Relaxed structures from a DFT study of these cases:
- a 2-atom Sb cluster on β-Si3N4(10-10) with 4.5 NH2 and 4.5 NH per nm²
- a single Sb adatom on β-Si3N4(10-10) with 4.5 NH2 and 4.5 NH per nm²
- a 3-atom Sb cluster on β-Si3N4(10-10) with 4.5 NH2 and 4.5 NH per nm²
- a 4-atom Sb cluster on β-Si3N4(10-10) with 4.5 NH2 and 4.5 NH per nm²
- a 5-atom Sb cluster on β-Si3N4(10-10) with 4.5 NH2 and 4.5 NH per nm²
- a 6-atom Sb cluster on β-Si3N4(10-10) with 4.5 NH2 and 4.5 NH per nm²

They can include metastable forms and reference structures, such as a clean host or a free molecule. Learned potentials proposed many of the starting structures, and made any amorphous part.

A slab (H30N54Sb4Si36), relaxed in r2SCAN+rVV10 with the first 48 atoms held:
124
Lattice="11.5584 0 0 -1.5723 11.451 0 0 0 27.6" pbc="T T F"
H 10.956 0.417 2
H 8.768 2.326 2
H 6.58 4.234 2
H 4.391 6.142 2
H 2.203 8.051 2
H 0.014 9.96 2
H 4.838 0.961 3.159
H 2.649 2.87 3.159
H 0.461 4.778 3.159
H 9.831 6.686 3.159
H 7.642 8.595 3.159
H 5.454 10.504 3.159
Si 10.872 0.317 3.477
Si 8.683 2.225 3.477
Si 6.495 4.134 3.477
Si 4.306 6.042 3.477
Si 2.118 7.951 3.477
Si -0.071 9.859 3.477
N 5.232 0.477 3.956
N 9.247 0.663 3.975
N 3.044 2.386 3.956
N 7.058 2.571 3.975
N 0.855 4.294 3.956
N 4.87 4.48 3.975
N 10.225 6.203 3.956
N 2.681 6.388 3.975
N 8.037 8.111 3.956
N 0.493 8.297 3.975
N 5.848 10.02 3.956
N 9.863 10.205 3.975
N 0.355 1.511 4.179
N 9.725 3.42 4.179
N 7.536 5.328 4.179
N 5.348 7.237 4.179
N 3.159 9.145 4.179
N 0.971 11.054 4.179
Si 1.998 1.186 4.629
Si -0.19 3.095 4.629
Si 9.18 5.004 4.629
Si 6.991 6.912 4.629
Si 4.803 8.82 4.629
Si 2.614 10.729 4.629
Si 6.138 1.516 4.997
Si 3.95 3.425 4.997
Si 1.761 5.333 4.997
Si -0.427 7.242 4.997
Si 8.943 9.15 4.997
Si 6.754 11.059 4.997
N 7.252 0.6 5.948
N 5.062 2.508 5.947
N 2.873 4.417 5.946
N 0.685 6.326 5.946
N 10.057 8.237 5.945
N 7.869 10.145 5.946
N 2.125 1.266 6.358
N -0.062 3.176 6.358
N 9.306 5.084 6.358
N 7.116 6.99 6.357
N 4.924 8.896 6.357
N 2.738 10.806 6.358
Si 3.24 0.341 7.31
Si 1.053 2.252 7.309
Si 10.422 4.16 7.309
Si 8.23 6.067 7.309
Si 6.04 7.972 7.307
Si 3.853 9.881 7.309
Si 7.368 0.722 7.676
Si 5.18 2.633 7.674
Si 2.993 4.542 7.673
Si 0.805 6.45 7.673
Si 10.174 8.357 7.672
Si 7.985 10.265 7.672
N 4.625 4.208 8.147
N 9.001 0.386 8.161
N 6.812 2.296 8.155
N 2.437 6.116 8.15
N 0.247 8.024 8.152
N 9.618 9.931 8.153
N 4.137 1.42 8.307
N 1.95 3.328 8.308
N -0.237 5.235 8.311
N 9.142 7.135 8.307
N 6.948 9.046 8.291
N 4.752 10.96 8.302
N 0.157 1.208 8.365
N 9.526 3.118 8.365
N 7.339 5.026 8.368
N 5.151 6.935 8.375
N 2.963 8.843 8.376
N 0.774 10.751 8.371
Si 10.089 1.547 8.845
Si 7.897 3.453 8.848
Si -0.854 11.086 8.844
Si 5.71 5.36 8.852
Si 3.522 7.268 8.856
Si 1.334 9.176 8.852
H 4.495 0.979 9.145
H 2.323 2.879 9.135
H 0.15 4.773 9.124
H 9.57 6.639 9.08
H 7.28 8.623 9.149
H 5.085 10.531 9.156
N 10.05 1.315 10.562
N 7.858 3.199 10.559
N 5.665 5.09 10.557
N 3.477 7.005 10.561
N 1.287 8.919 10.56
N -0.901 10.845 10.558
H 9.158 1.616 10.949
H 6.943 3.422 10.943
H 4.76 5.329 10.951
H 2.57 7.226 10.96
H 0.389 9.16 10.966
H 9.763 11.118 10.956
H 10.786 1.803 11.059
H 8.544 3.747 11.068
H 6.376 5.598 11.074
H 4.188 7.508 11.083
H 2.015 9.393 11.08
H -0.166 11.32 11.069
Sb 8.748 8.104 11.832
Sb 6.644 9.971 11.83
Sb 6.454 7.639 13.445
Sb 8.262 9.692 14.12

A slab (H30N54Sb4Si36), relaxed in PBEsol with the first 48 atoms held:
124
Lattice="11.5584 0 0 -1.5723 11.451 0 0 0 27.6" pbc="T T F"
H 10.956 0.417 2
H 8.768 2.326 2
H 6.58 4.234 2
H 4.391 6.142 2
H 2.203 8.051 2
H 0.014 9.96 2
H 4.838 0.961 3.159
H 2.649 2.87 3.159
H 0.461 4.778 3.159
H 9.831 6.686 3.159
H 7.642 8.595 3.159
H 5.454 10.504 3.159
Si 10.872 0.317 3.477
Si 8.683 2.225 3.477
Si 6.495 4.134 3.477
Si 4.306 6.042 3.477
Si 2.118 7.951 3.477
Si -0.071 9.859 3.477
N 5.232 0.477 3.956
N 9.247 0.663 3.975
N 3.044 2.386 3.956
N 7.058 2.571 3.975
N 0.855 4.294 3.956
N 4.87 4.48 3.975
N 10.225 6.203 3.956
N 2.681 6.388 3.975
N 8.037 8.111 3.956
N 0.493 8.297 3.975
N 5.848 10.02 3.956
N 9.863 10.205 3.975
N 0.355 1.511 4.179
N 9.725 3.42 4.179
N 7.536 5.328 4.179
N 5.348 7.237 4.179
N 3.159 9.145 4.179
N 0.971 11.054 4.179
Si 1.998 1.186 4.629
Si -0.19 3.095 4.629
Si 9.18 5.004 4.629
Si 6.991 6.912 4.629
Si 4.803 8.82 4.629
Si 2.614 10.729 4.629
Si 6.138 1.516 4.997
Si 3.95 3.425 4.997
Si 1.761 5.333 4.997
Si -0.427 7.242 4.997
Si 8.943 9.15 4.997
Si 6.754 11.059 4.997
N 7.257 0.6 5.951
N 5.066 2.509 5.95
N 2.885 4.431 5.953
N 0.697 6.333 5.954
N 10.06 8.231 5.951
N 7.871 10.143 5.951
N 2.126 1.285 6.366
N -0.064 3.193 6.366
N 9.308 5.112 6.366
N 7.1 6.996 6.361
N 4.911 8.902 6.361
N 2.727 10.818 6.361
Si 3.252 0.374 7.324
Si 1.068 2.29 7.326
Si 10.437 4.202 7.327
Si 8.247 6.109 7.326
Si 6.068 8.022 7.318
Si 3.875 9.928 7.314
Si 7.404 0.746 7.678
Si 5.204 2.646 7.674
Si 3.017 4.567 7.683
Si 0.833 6.48 7.684
Si 10.196 8.389 7.678
Si 8.009 10.3 7.682
N 0.287 8.067 8.143
N 9.654 9.973 8.142
N 9.046 0.439 8.158
N 6.843 2.324 8.153
N 4.663 4.23 8.15
N 2.486 6.16 8.173
N 4.146 1.455 8.336
N 1.987 3.353 8.336
N -0.181 5.252 8.307
N 9.16 7.18 8.296
N 6.958 9.102 8.29
N 4.769 11.008 8.292
N 0.185 1.257 8.414
N 9.534 3.18 8.413
N 7.359 5.091 8.44
N 5.183 6.996 8.43
N 2.984 8.915 8.422
N 0.796 10.807 8.425
Si 3.552 7.352 8.849
Si 10.111 1.602 8.887
Si 7.893 3.498 8.872
Si 5.706 5.407 8.873
Si 1.34 9.224 8.881
Si -0.846 11.124 8.882
H 2.446 2.826 9.085
H 4.521 0.984 9.165
H 0.079 4.864 9.214
H 8.997 7.145 9.303
H 6.901 8.974 9.312
H 4.824 10.788 9.297
N 10.041 1.421 10.619
N 7.723 3.202 10.575
N 5.395 5.258 10.585
N 3.436 7.229 10.636
N 1.274 8.937 10.598
N -0.948 10.818 10.585
H 6.977 2.58 10.886
H 5.411 4.297 10.93
H 3.762 6.273 10.891
H 2.445 7.448 10.892
H 0.322 9.13 10.943
H 9.232 1.963 10.967
H 9.659 10.922 10.956
H 10.885 1.75 11.094
H 1.909 9.565 11.111
H 6.014 5.827 11.178
H -0.31 11.359 11.174
H 7.928 3.924 11.263
Sb 7.307 8.277 11.87
Sb 4.272 11.176 11.917
Sb 4.56 8.429 12.284
Sb 6.903 10.875 12.623

A slab (H30N54Sb4Si36), relaxed in rev-vdW-DF2 with the first 48 atoms held:
124
Lattice="11.5584 0 0 -1.5723 11.451 0 0 0 27.6" pbc="T T F"
H 10.956 0.417 2
H 8.768 2.326 2
H 6.58 4.234 2
H 4.391 6.142 2
H 2.203 8.051 2
H 0.014 9.96 2
H 4.838 0.961 3.159
H 2.649 2.87 3.159
H 0.461 4.778 3.159
H 9.831 6.686 3.159
H 7.642 8.595 3.159
H 5.454 10.504 3.159
Si 10.872 0.317 3.477
Si 8.683 2.225 3.477
Si 6.495 4.134 3.477
Si 4.306 6.042 3.477
Si 2.118 7.951 3.477
Si -0.071 9.859 3.477
N 5.232 0.477 3.956
N 9.247 0.663 3.975
N 3.044 2.386 3.956
N 7.058 2.571 3.975
N 0.855 4.294 3.956
N 4.87 4.48 3.975
N 10.225 6.203 3.956
N 2.681 6.388 3.975
N 8.037 8.111 3.956
N 0.493 8.297 3.975
N 5.848 10.02 3.956
N 9.863 10.205 3.975
N 0.355 1.511 4.179
N 9.725 3.42 4.179
N 7.536 5.328 4.179
N 5.348 7.237 4.179
N 3.159 9.145 4.179
N 0.971 11.054 4.179
Si 1.998 1.186 4.629
Si -0.19 3.095 4.629
Si 9.18 5.004 4.629
Si 6.991 6.912 4.629
Si 4.803 8.82 4.629
Si 2.614 10.729 4.629
Si 6.138 1.516 4.997
Si 3.95 3.425 4.997
Si 1.761 5.333 4.997
Si -0.427 7.242 4.997
Si 8.943 9.15 4.997
Si 6.754 11.059 4.997
N 7.259 0.603 5.955
N 5.065 2.507 5.953
N 2.88 4.423 5.956
N 0.695 6.327 5.959
N 10.06 8.229 5.957
N 7.872 10.144 5.956
N 2.121 1.282 6.368
N -0.07 3.195 6.369
N 9.293 5.106 6.368
N 7.095 6.995 6.367
N 4.906 8.898 6.368
N 2.723 10.814 6.367
Si 3.253 0.379 7.334
Si 1.069 2.293 7.331
Si 10.435 4.205 7.332
Si 8.246 6.112 7.336
Si 6.067 8.023 7.331
Si 3.876 9.931 7.326
Si 7.413 0.755 7.687
Si 5.212 2.654 7.679
Si 3.029 4.578 7.684
Si 0.841 6.491 7.689
Si 10.202 8.395 7.687
Si 8.017 10.309 7.69
N 4.677 4.246 8.139
N 9.059 0.452 8.17
N 6.855 2.338 8.16
N 2.499 6.174 8.17
N 0.296 8.078 8.151
N 9.663 9.983 8.151
N 4.165 1.454 8.327
N 1.99 3.369 8.309
N -0.195 5.276 8.301
N 9.163 7.186 8.311
N 6.971 9.103 8.299
N 4.789 11.004 8.295
N 0.195 1.274 8.442
N 9.542 3.198 8.441
N 7.365 5.105 8.469
N 5.192 7.006 8.467
N 2.994 8.928 8.459
N 0.805 10.821 8.456
Si 10.119 1.618 8.913
Si 7.898 3.509 8.896
Si 5.71 5.41 8.894
Si 3.556 7.357 8.877
Si 1.344 9.233 8.906
Si -0.84 11.134 8.903
H 4.429 1.063 9.232
H 2.164 3.046 9.259
H -0.263 5.148 9.309
H 8.938 7.205 9.307
H 6.915 8.976 9.317
H 4.833 10.795 9.3
N 10.06 1.439 10.649
N 7.738 3.213 10.604
N 5.378 5.191 10.598
N 1.25 8.921 10.621
N -0.958 10.817 10.607
N 3.428 7.206 10.665
H 6.975 2.621 10.926
H 5.294 4.216 10.886
H 3.738 6.251 10.92
H 2.444 7.412 10.93
H 9.273 1.986 11.024
H 0.29 9.059 10.959
H 9.65 10.887 10.979
H 10.919 1.72 11.124
H 6.007 5.671 11.249
H 1.848 9.551 11.171
H -0.325 11.338 11.216
H 7.941 3.951 11.277
Sb 7.356 8.247 11.903
Sb 4.314 11.18 11.955
Sb 4.587 8.411 12.345
Sb 6.966 10.867 12.678

A slab (H30N54Sb4Si36), relaxed in PBEsol with the first 48 atoms held:
124
Lattice="11.5584 0 0 -1.5723 11.451 0 0 0 27.6" pbc="T T F"
H 10.956 0.417 2
H 8.768 2.326 2
H 6.58 4.234 2
H 4.391 6.142 2
H 2.203 8.051 2
H 0.014 9.96 2
H 4.838 0.961 3.159
H 2.649 2.87 3.159
H 0.461 4.778 3.159
H 9.831 6.686 3.159
H 7.642 8.595 3.159
H 5.454 10.504 3.159
Si 10.872 0.317 3.477
Si 8.683 2.225 3.477
Si 6.495 4.134 3.477
Si 4.306 6.042 3.477
Si 2.118 7.951 3.477
Si -0.071 9.859 3.477
N 5.232 0.477 3.956
N 9.247 0.663 3.975
N 3.044 2.386 3.956
N 7.058 2.571 3.975
N 0.855 4.294 3.956
N 4.87 4.48 3.975
N 10.225 6.203 3.956
N 2.681 6.388 3.975
N 8.037 8.111 3.956
N 0.493 8.297 3.975
N 5.848 10.02 3.956
N 9.863 10.205 3.975
N 0.355 1.511 4.179
N 9.725 3.42 4.179
N 7.536 5.328 4.179
N 5.348 7.237 4.179
N 3.159 9.145 4.179
N 0.971 11.054 4.179
Si 1.998 1.186 4.629
Si -0.19 3.095 4.629
Si 9.18 5.004 4.629
Si 6.991 6.912 4.629
Si 4.803 8.82 4.629
Si 2.614 10.729 4.629
Si 6.138 1.516 4.997
Si 3.95 3.425 4.997
Si 1.761 5.333 4.997
Si -0.427 7.242 4.997
Si 8.943 9.15 4.997
Si 6.754 11.059 4.997
N 10.059 8.239 5.95
N 7.253 0.602 5.952
N 5.065 2.511 5.952
N 2.876 4.42 5.951
N 0.688 6.329 5.951
N 7.869 10.146 5.951
N 2.129 1.268 6.365
N -0.057 3.179 6.365
N 9.312 5.088 6.365
N 7.124 6.996 6.364
N 4.931 8.901 6.364
N 2.743 10.81 6.365
Si 3.245 0.346 7.323
Si 1.057 2.255 7.322
Si 10.427 4.164 7.321
Si 8.237 6.073 7.322
Si 6.046 7.977 7.321
Si 3.859 9.886 7.322
Si 7.37 0.724 7.685
Si 5.182 2.634 7.684
Si 2.995 4.544 7.684
Si 0.808 6.452 7.683
Si 10.176 8.358 7.682
Si 7.987 10.266 7.683
N 9.003 0.389 8.17
N 6.815 2.298 8.169
N 4.627 4.208 8.164
N 2.44 6.117 8.167
N 0.251 8.026 8.163
N 9.62 9.932 8.163
N 4.143 1.418 8.338
N 1.956 3.326 8.34
N -0.229 5.232 8.342
N 9.154 7.129 8.343
N 6.954 9.045 8.326
N 4.757 10.96 8.334
N 0.162 1.211 8.388
N 9.532 3.12 8.383
N 7.343 5.028 8.383
N 5.156 6.937 8.39
N 2.968 8.846 8.393
N 0.779 10.754 8.392
Si 10.091 1.547 8.87
Si 7.901 3.455 8.871
Si 5.714 5.361 8.877
Si 3.527 7.27 8.881
Si 1.338 9.177 8.875
Si -0.852 11.086 8.869
H 9.675 6.57 9.029
H 4.597 0.907 9.102
H 2.424 2.808 9.092
H 0.251 4.705 9.079
H 7.368 8.567 9.135
H 5.189 10.462 9.121
N 10.025 1.307 10.592
N 7.85 3.204 10.589
N 5.659 5.095 10.588
N 3.475 7.01 10.593
N 1.279 8.918 10.589
N -0.918 10.836 10.588
H 9.115 1.648 10.947
H 6.916 3.46 10.947
H 4.732 5.36 10.955
H 2.551 7.263 10.97
H 0.361 9.185 10.971
H 9.724 11.13 10.96
H 10.761 1.812 11.094
H 8.531 3.78 11.092
H 6.359 5.641 11.105
H 4.187 7.535 11.114
H 2.002 9.422 11.108
H -0.189 11.336 11.104
Sb 8.789 8.102 11.922
Sb 6.693 9.97 11.909
Sb 6.468 7.616 13.492
Sb 8.265 9.654 14.225

A slab (H30N54Sb4Si36), relaxed in rev-vdW-DF2 with the first 48 atoms held:
124
Lattice="11.5584 0 0 -1.5723 11.451 0 0 0 27.6" pbc="T T F"
H 10.956 0.417 2
H 8.768 2.326 2
H 6.58 4.234 2
H 4.391 6.142 2
H 2.203 8.051 2
H 0.014 9.96 2
H 4.838 0.961 3.159
H 2.649 2.87 3.159
H 0.461 4.778 3.159
H 9.831 6.686 3.159
H 7.642 8.595 3.159
H 5.454 10.504 3.159
Si 10.872 0.317 3.477
Si 8.683 2.225 3.477
Si 6.495 4.134 3.477
Si 4.306 6.042 3.477
Si 2.118 7.951 3.477
Si -0.071 9.859 3.477
N 5.232 0.477 3.956
N 9.247 0.663 3.975
N 3.044 2.386 3.956
N 7.058 2.571 3.975
N 0.855 4.294 3.956
N 4.87 4.48 3.975
N 10.225 6.203 3.956
N 2.681 6.388 3.975
N 8.037 8.111 3.956
N 0.493 8.297 3.975
N 5.848 10.02 3.956
N 9.863 10.205 3.975
N 0.355 1.511 4.179
N 9.725 3.42 4.179
N 7.536 5.328 4.179
N 5.348 7.237 4.179
N 3.159 9.145 4.179
N 0.971 11.054 4.179
Si 1.998 1.186 4.629
Si -0.19 3.095 4.629
Si 9.18 5.004 4.629
Si 6.991 6.912 4.629
Si 4.803 8.82 4.629
Si 2.614 10.729 4.629
Si 6.138 1.516 4.997
Si 3.95 3.425 4.997
Si 1.761 5.333 4.997
Si -0.427 7.242 4.997
Si 8.943 9.15 4.997
Si 6.754 11.059 4.997
N 7.253 0.601 5.957
N 5.063 2.508 5.956
N 2.874 4.417 5.955
N 0.686 6.327 5.956
N 10.058 8.238 5.954
N 7.87 10.146 5.954
N 2.126 1.267 6.369
N -0.061 3.178 6.369
N 9.307 5.086 6.369
N 7.117 6.992 6.368
N 4.926 8.898 6.368
N 2.74 10.808 6.369
Si 3.25 0.353 7.331
Si 1.063 2.263 7.33
Si 10.431 4.172 7.33
Si 8.24 6.08 7.331
Si 6.05 7.984 7.33
Si 3.863 9.892 7.332
Si 7.383 0.738 7.691
Si 5.195 2.648 7.689
Si 3.008 4.558 7.688
Si 0.82 6.466 7.689
Si 10.189 8.373 7.687
Si 8 10.281 7.688
N 9.021 0.408 8.176
N 6.832 2.317 8.171
N 4.646 4.23 8.159
N 2.457 6.138 8.164
N 0.268 8.045 8.167
N 9.638 9.952 8.168
N 4.149 1.436 8.334
N 1.962 3.345 8.335
N -0.225 5.251 8.338
N 9.155 7.151 8.336
N 6.961 9.062 8.319
N 4.764 10.976 8.329
N 0.178 1.231 8.42
N 9.546 3.141 8.42
N 7.359 5.049 8.424
N 5.172 6.959 8.431
N 2.984 8.866 8.431
N 0.795 10.774 8.426
Si 10.103 1.562 8.895
Si 7.912 3.469 8.897
Si 5.723 5.374 8.901
Si 3.536 7.282 8.905
Si 1.348 9.192 8.901
Si -0.84 11.102 8.893
H 9.584 6.65 9.117
H 4.502 0.994 9.183
H 2.329 2.894 9.174
H 0.158 4.788 9.163
H 7.283 8.644 9.194
H 5.089 10.549 9.197
N 10.035 1.305 10.619
N 7.846 3.191 10.616
N 5.647 5.073 10.611
N 3.462 6.992 10.617
N 1.275 8.911 10.617
N -0.913 10.835 10.614
H 9.125 1.612 10.988
H 6.911 3.411 10.981
H 4.719 5.309 10.982
H 2.535 7.212 10.996
H 0.358 9.152 11.005
H 9.731 11.109 10.994
H 10.765 1.803 11.136
H 8.519 3.753 11.146
H -0.188 11.323 11.144
H 6.341 5.596 11.154
H 4.161 7.507 11.162
H 1.994 9.397 11.157
Sb 8.704 8.057 11.92
Sb 6.586 9.942 11.922
Sb 6.396 7.593 13.555
Sb 8.224 9.661 14.226

A slab (H30N54Sb5Si36, net moment 1 μB), relaxed in r2SCAN+rVV10 with the first 48 atoms held:
125
Lattice="11.5584 0 0 -1.5723 11.451 0 0 0 27.6" pbc="T T F"
H 10.956 0.417 2
H 8.768 2.326 2
H 6.58 4.234 2
H 4.391 6.142 2
H 2.203 8.051 2
H 0.014 9.96 2
H 4.838 0.961 3.159
H 2.649 2.87 3.159
H 0.461 4.778 3.159
H 9.831 6.686 3.159
H 7.642 8.595 3.159
H 5.454 10.504 3.159
Si 10.872 0.317 3.477
Si 8.683 2.225 3.477
Si 6.495 4.134 3.477
Si 4.306 6.042 3.477
Si 2.118 7.951 3.477
Si -0.071 9.859 3.477
N 5.232 0.477 3.956
N 9.247 0.663 3.975
N 3.044 2.386 3.956
N 7.058 2.571 3.975
N 0.855 4.294 3.956
N 4.87 4.48 3.975
N 10.225 6.203 3.956
N 2.681 6.388 3.975
N 8.037 8.111 3.956
N 0.493 8.297 3.975
N 5.848 10.02 3.956
N 9.863 10.205 3.975
N 0.355 1.511 4.179
N 9.725 3.42 4.179
N 7.536 5.328 4.179
N 5.348 7.237 4.179
N 3.159 9.145 4.179
N 0.971 11.054 4.179
Si 1.998 1.186 4.629
Si -0.19 3.095 4.629
Si 9.18 5.004 4.629
Si 6.991 6.912 4.629
Si 4.803 8.82 4.629
Si 2.614 10.729 4.629
Si 6.138 1.516 4.997
Si 3.95 3.425 4.997
Si 1.761 5.333 4.997
Si -0.427 7.242 4.997
Si 8.943 9.15 4.997
Si 6.754 11.059 4.997
N 7.253 0.601 5.948
N 5.064 2.509 5.947
N 2.874 4.417 5.945
N 0.685 6.325 5.946
N 10.056 8.235 5.946
N 7.869 10.145 5.946
N 2.126 1.267 6.359
N -0.063 3.177 6.359
N 9.304 5.082 6.358
N 7.113 6.987 6.357
N 4.923 8.895 6.357
N 2.74 10.808 6.358
Si 3.245 0.347 7.31
Si 1.057 2.258 7.309
Si 10.425 4.165 7.311
Si 8.233 6.07 7.31
Si 6.043 7.974 7.309
Si 3.857 9.885 7.311
Si 7.371 0.726 7.675
Si 5.183 2.638 7.673
Si 2.996 4.547 7.672
Si 0.807 6.454 7.672
Si 10.177 8.36 7.672
Si 7.988 10.268 7.671
N 4.63 4.215 8.147
N 2.442 6.123 8.144
N 0.253 8.03 8.149
N 9.623 9.937 8.149
N 9.005 0.392 8.159
N 6.817 2.302 8.153
N 4.142 1.424 8.308
N 1.957 3.332 8.308
N -0.23 5.238 8.306
N 9.141 7.143 8.296
N 6.946 9.055 8.286
N 4.753 10.967 8.303
N 0.161 1.214 8.369
N 9.531 3.125 8.375
N 7.345 5.034 8.381
N 5.157 6.943 8.386
N 2.968 8.85 8.383
N 0.78 10.756 8.372
Si 10.091 1.551 8.844
Si -0.849 11.091 8.838
Si 7.9 3.457 8.851
Si 5.713 5.365 8.857
Si 3.524 7.272 8.857
Si 1.337 9.181 8.852
H 4.509 0.976 9.138
H 2.329 2.882 9.135
H 0.128 4.797 9.143
H 9.468 6.722 9.155
H 7.224 8.678 9.183
H 5.092 10.538 9.155
N 10.044 1.316 10.566
N 7.855 3.193 10.562
N 5.664 5.089 10.562
N 3.464 6.995 10.56
N 1.28 8.925 10.561
N -0.908 10.859 10.557
H 9.144 1.615 10.938
H 6.937 3.405 10.945
H 9.763 11.192 10.925
H 4.758 5.315 10.963
H 2.557 7.218 10.958
H 0.38 9.164 10.963
H 10.764 1.829 11.064
H 8.536 3.739 11.079
H 6.376 5.574 11.096
H 4.177 7.468 11.104
H 2.006 9.4 11.085
H -0.165 11.327 11.064
Sb 8.665 8.322 11.939
Sb 6.495 10.084 11.887
Sb 6.294 7.675 13.465
Sb 8.638 10.574 13.717
Sb 7.345 9.027 15.71

A slab (H30N54Sb5Si36, net moment 1 μB), relaxed in r2SCAN+rVV10 with the first 48 atoms held:
125
Lattice="11.5584 0 0 -1.5723 11.451 0 0 0 27.6" pbc="T T F"
H 10.956 0.417 2
H 8.768 2.326 2
H 6.58 4.234 2
H 4.391 6.142 2
H 2.203 8.051 2
H 0.014 9.96 2
H 4.838 0.961 3.159
H 2.649 2.87 3.159
H 0.461 4.778 3.159
H 9.831 6.686 3.159
H 7.642 8.595 3.159
H 5.454 10.504 3.159
Si 10.872 0.317 3.477
Si 8.683 2.225 3.477
Si 6.495 4.134 3.477
Si 4.306 6.042 3.477
Si 2.118 7.951 3.477
Si -0.071 9.859 3.477
N 5.232 0.477 3.956
N 9.247 0.663 3.975
N 3.044 2.386 3.956
N 7.058 2.571 3.975
N 0.855 4.294 3.956
N 4.87 4.48 3.975
N 10.225 6.203 3.956
N 2.681 6.388 3.975
N 8.037 8.111 3.956
N 0.493 8.297 3.975
N 5.848 10.02 3.956
N 9.863 10.205 3.975
N 0.355 1.511 4.179
N 9.725 3.42 4.179
N 7.536 5.328 4.179
N 5.348 7.237 4.179
N 3.159 9.145 4.179
N 0.971 11.054 4.179
Si 1.998 1.186 4.629
Si -0.19 3.095 4.629
Si 9.18 5.004 4.629
Si 6.991 6.912 4.629
Si 4.803 8.82 4.629
Si 2.614 10.729 4.629
Si 6.138 1.516 4.997
Si 3.95 3.425 4.997
Si 1.761 5.333 4.997
Si -0.427 7.242 4.997
Si 8.943 9.15 4.997
Si 6.754 11.059 4.997
N 7.251 0.599 5.947
N 5.061 2.508 5.946
N 2.875 4.418 5.945
N 0.689 6.33 5.945
N 10.057 8.235 5.947
N 7.868 10.142 5.948
N 2.123 1.263 6.357
N -0.068 3.172 6.358
N 9.305 5.084 6.359
N 7.114 6.989 6.358
N 4.929 8.899 6.358
N 2.74 10.809 6.358
Si 3.241 0.344 7.31
Si 1.05 2.248 7.305
Si 10.417 4.159 7.31
Si 8.23 6.067 7.31
Si 6.046 7.977 7.31
Si 3.859 9.888 7.309
Si 7.371 0.726 7.674
Si 5.182 2.634 7.673
Si 2.998 4.542 7.67
Si 0.804 6.45 7.672
Si 10.175 8.359 7.674
Si 7.986 10.268 7.675
N 6.816 2.302 8.146
N 9.005 0.393 8.154
N 4.629 4.211 8.151
N 2.437 6.114 8.153
N 0.249 8.024 8.157
N 9.62 9.933 8.155
N 4.139 1.423 8.304
N 1.953 3.328 8.294
N -0.226 5.225 8.311
N 9.137 7.142 8.296
N 6.945 9.054 8.305
N 4.757 10.964 8.305
N 0.16 1.213 8.374
N 9.528 3.12 8.374
N 7.343 5.03 8.379
N 5.153 6.937 8.374
N 2.964 8.844 8.369
N 0.775 10.755 8.371
Si 3.524 7.27 8.843
Si 1.337 9.182 8.848
Si -0.855 11.089 8.85
Si 10.089 1.548 8.856
Si 7.898 3.452 8.854
Si 5.713 5.362 8.857
H 0.244 4.701 9.043
H 2.285 2.901 9.149
H 4.472 0.999 9.16
H 9.435 6.737 9.174
H 7.279 8.63 9.159
H 5.1 10.534 9.154
N 10.053 1.292 10.565
N 7.843 3.178 10.557
N 5.665 5.106 10.565
N 3.474 7.018 10.555
N 1.291 8.946 10.564
N -0.898 10.833 10.562
H 6.925 3.367 10.946
H 9.743 11.046 10.945
H 9.159 1.559 10.968
H 4.775 5.376 10.971
H 2.568 7.242 10.954
H 0.41 9.274 10.954
H 10.79 1.772 11.072
H 8.523 3.712 11.09
H 6.41 5.552 11.085
H 4.184 7.514 11.081
H 2.048 9.393 11.067
H -0.219 11.389 11.072
Sb -0.578 6.19 11.669
Sb 1.406 4.149 11.899
Sb 10.547 4.043 13.46
Sb 2.677 5.584 13.985
Sb 0.043 6.514 14.457
